- W3MoTe2Se6 (space group P-6m2), at 600 K: r2SCAN+rVV10 lattice thermal conductivity 14 W/(m K), isotopically pure lattice thermal conductivity 15 W/(m K), lattice thermal conductivity in 100 nm grains 8.4 W/(m K), lattice thermal diffusivity 7.6 mm²/s, isochoric heat capacity 1.86 MJ/(m³ K), heat capacity weighted anharmonic linewidth percent of frequency 0.61
- tetragonal CaO2Sr (space group P4/mmm), hole carriers: HSE06+SOC highest power factor over relaxation time (300 K) 41 ×10¹⁰ W/(m K² s), highest power factor over relaxation time (600 K) 100 ×10¹⁰ W/(m K² s), highest power factor over relaxation time (900 K) 140 ×10¹⁰ W/(m K² s)
- orthorhombic F3OTa (space group Cmcm): r2SCAN+rVV10 rms displacement along one axis at 0 K (Ta) 0.029 Å, rms displacement along one axis at 0 K (O) 0.059 Å, rms displacement along one axis at 0 K (F) 0.066 Å
- orthorhombic Ge2HoIr (space group Immm), evaluated at temperature T = 600 K: DFT-r2SCAN frequency below which heat is carried (50%) 45 cm-1, frequency below which heat is carried (90%) 106 cm-1
- orthorhombic BaCaPb (space group Pnma): DFT-r2SCAN static permittivity 27
- gamma-zirconium phosphate (Zr(H2PO4)(PO4)·2H2O): r2SCAN+rVV10 and r2SCAN (remark: signs depend on the cell's orientation) piezoelectric stress coefficient (e34) -0.18 C/m², piezoelectric stress coefficient (e36) -0.06 C/m²
- rhombohedral Ag3AsO4 (space group R3c): DFT-r2SCAN largest shear thickness coupling k2 4.0 %, largest clamped film e31f 0.49 C/m², largest harvesting figure 1.4 GPa
- cubic In2Ir2O7 (space group Fd-3m): DFT-r2SCAN nearest neighbours (Ir–O) 1.98 Å, nearest neighbours (In–O) 2.17 Å
- rhombohedral F6MgMn (space group R-3), evaluated at temperature T = 600 K: r2SCAN+U median free path (heat carriers) 12 nm, median speed (heat carriers) 3.1 km/s, median lifetime (heat carriers) 3.3 ps
- monoclinic NaNbS6 (space group Cc): DFT-r2SCAN nearest neighbours (S–S) 2.05 Å, nearest neighbours (Nb–S) 2.49 Å, nearest neighbours (Na–S) 2.93 Å
- monoclinic As3SbSe6 (space group P21/m), mobile electrons: r2SCAN+SOC (remark: The undoped crystal's own electrons and holes change the coefficient by 10 μV/K or more up to 10¹⁸ per cm³ at 600 K and up to 10¹⁹ at 900 K, and the second set's often at heavier doping and lower temperature too. Those values hang on the gap, and on giving electrons and holes the same relaxation time. r2SCAN usually makes a gap too narrow. HSE06 gives these bands a gap of 0.91 eV) Seebeck coefficient at 600 K (doping 1e+18 per cm³) -483 μV/K, Seebeck coefficient at 600 K (doping 1e+19 per cm³) -305 μV/K, Seebeck coefficient at 600 K (doping 1e+20 per cm³) -122 μV/K, Seebeck coefficient at 600 K (doping 1e+21 per cm³) -42 μV/K
- monoclinic NbS4 (space group C2/c): r2SCAN+SOC (remark: The undoped crystal's own electrons and holes change the coefficient by 10 μV/K or more up to 10¹⁸ per cm³ at 900 K, and the second set's often at heavier doping and lower temperature too. Those values hang on the gap, and on giving electrons and holes the same relaxation time. r2SCAN usually makes a gap too narrow) undoped conductivity over relaxation time (600 K) 0.00033 ×10¹⁸ per Ω m s, undoped conductivity over relaxation time (900 K) 0.020 ×10¹⁸ per Ω m s
- monoclinic O5PVZn (space group C2/c): r2SCAN+U (remark: without LO-TO splitting) top optical phonon 1089 cm-1
- monoclinic OsSbSe (space group P21/c): DFT-HSE06 electronic permittivity 15.2, refractive index 3.90, birefringence 0.126, reflectance below the gap 0.350, electronic polarisability 11.9 Å³ per formula unit
- trigonal CeCl6Cs2 (space group P-3m1), evaluated at temperature T = 300 K: r2SCAN+rVV10 frequency below which heat is carried in 100 nm grains (50%) 35 cm-1, frequency below which heat is carried in 100 nm grains (90%) 248 cm-1
- tetragonal Ag2CaGe2 (space group I4/mmm): DFT-r2SCAN electron phonon coupling lambda 0.30, three lowest branches share of lambda 27 %, superconducting temperature 0.00 K, superconducting temperature anisotropic 0.00 K, Sommerfeld coefficient with phonon enhancement 4.1 mJ/(K² mol of formula units), states of both spins at Fermi level 0.27 per eV per atom
- tetragonal BiF5 (space group I4/m): r2SCAN+rVV10 rms displacement along one axis at 0 K (Bi) 0.034 Å, rms displacement along one axis at 0 K (F) 0.072 Å
- orthorhombic GeLi2O4Zn (space group Pmn21), mobile electrons: HSE06+SOC highest power factor over relaxation time (300 K) 2.6 ×10¹⁰ W/(m K² s), highest power factor over relaxation time (600 K) 7.3 ×10¹⁰ W/(m K² s), highest power factor over relaxation time (900 K) 13 ×10¹⁰ W/(m K² s)
- rhombohedral BiMg2O6Sc (space group R3): DFT-r2SCAN rms displacement at 298 K (Bi, c) 0.056 Å, rms displacement at 298 K (Bi, perpendicular to c) 0.054 Å, rms displacement at 298 K (Mg, c) 0.076 Å, rms displacement at 298 K (Mg, perpendicular to c) 0.070 Å, rms displacement at 298 K (Sc, c) 0.065 Å, rms displacement at 298 K (Sc, perpendicular to c) 0.063 Å
- tetragonal B2Ta3 (space group P4/mbm): DFT-r2SCAN mean on site force constant (Ta) 336 N/m, mean on site force constant (B) 185 N/m
- monoclinic As4Hf3Pd4 (space group Pm): r2SCAN+SOC (remark: The undoped crystal's own electrons and holes change the coefficient by 10 μV/K or more up to 10²⁰ per cm³ at 300 K, up to 10²⁰ at 600 K and up to 10²¹ at 900 K, and the second set's often at heavier doping and lower temperature too. Those values, of which some even have their sign reversed, hang on the overlap, and on giving electrons and holes the same relaxation time. r2SCAN can close a real gap. HSE06 gives these bands no gap) undoped Seebeck coefficient (best conducting, 300 K) -26 μV/K, undoped Seebeck coefficient (best conducting, 600 K) -5 μV/K, undoped Seebeck coefficient (best conducting, 900 K) 12 μV/K, undoped Seebeck coefficient (second, 300 K) 2 μV/K, undoped Seebeck coefficient (second, 600 K) 8 μV/K, undoped Seebeck coefficient (second, 900 K) 2 μV/K
- monoclinic FeGeS (space group P21/c), mobile electrons: r2SCAN+SOC (remark: The undoped crystal's own electrons and holes change the coefficient by 10 μV/K or more up to 10¹⁹ per cm³ at 600 K and up to 10²⁰ at 900 K, and the second set's often at heavier doping and lower temperature too. Those values hang on the gap, and on giving electrons and holes the same relaxation time. r2SCAN usually makes a gap too narrow) Seebeck coefficient at 900 K (doping 1e+18 per cm³) -154 μV/K, Seebeck coefficient at 900 K (doping 1e+19 per cm³) -178 μV/K, Seebeck coefficient at 900 K (doping 1e+20 per cm³) -286 μV/K, Seebeck coefficient at 900 K (doping 1e+21 per cm³) -184 μV/K
- trigonal MnS2Zn (space group P3m1): r2SCAN and HSE06 elastic constant (C11) 101 GPa, elastic constant (C12) 50.3 GPa, elastic constant (C13) 47.7 GPa, elastic constant (C33) 127 GPa, elastic constant (C44) 20.7 GPa, elastic constant (C14) -0.5 GPa
- tetragonal Bi2MgO4 (space group P42/mbc): DFT-r2SCAN highest polar longitudinal frequency 686 cm-1
- orthorhombic Ga2O5Sr2 (space group Pbca): DFT-r2SCAN electronic permittivity 3.35, ionic permittivity 7.82, refractive index 1.83, birefringence 0.011, reflectance below the gap 0.086, electronic polarisability 13.5 Å³ per formula unit
- cubic Pd2SbY (space group Fm-3m): DFT-r2SCAN (remark: has imaginary modes; without LO-TO splitting) top optical phonon 160 cm-1
- alpha-BrNZr, evaluated at temperature T = 300 K: r2SCAN+rVV10 frequency below which heat is carried (50%) 93 cm-1, frequency below which heat is carried (90%) 483 cm-1
- orthorhombic AlPS4 (space group I222): r2SCAN+rVV10 nearest neighbours (P–S) 2.06 Å, nearest neighbours (Al–S) 2.26 Å
- CdAl4P4Se (space group R3m), holes: r2SCAN+SOC Seebeck coefficient at 600 K (doping 1e+18 per cm³) 565 μV/K, Seebeck coefficient at 600 K (doping 1e+19 per cm³) 368 μV/K, Seebeck coefficient at 600 K (doping 1e+20 per cm³) 188 μV/K, Seebeck coefficient at 600 K (doping 1e+21 per cm³) 90 μV/K
- cubic Ba2NiO6U (space group Fm-3m), evaluated at temperature T = 300 K: r2SCAN+U cubic forces at classical thermal displacements percent of harmonic 14, four phonon percent of heat carrying phonons scattering 13, tunnelling percent of conductivity 8
- CuBSeS (space group I212121), at 600 K: DFT-r2SCAN lattice thermal conductivity 3.2 W/(m K), isotopically pure lattice thermal conductivity 3.3 W/(m K), lattice thermal conductivity in 100 nm grains 2.0 W/(m K), lattice thermal diffusivity 1.3 mm²/s, isochoric heat capacity 2.54 MJ/(m³ K), heat capacity weighted anharmonic linewidth percent of frequency 4.1
- triclinic BaFe2O8P2 (space group P1), evaluated at temperature T = 600 K: r2SCAN+U lattice thermal conductivity 1.8 W/(m K), isotopically pure lattice thermal conductivity 1.8 W/(m K), lattice thermal conductivity in 100 nm grains 1.6 W/(m K), lattice thermal diffusivity 0.60 mm²/s, isochoric heat capacity 2.94 MJ/(m³ K), heat capacity weighted anharmonic linewidth percent of frequency 5.0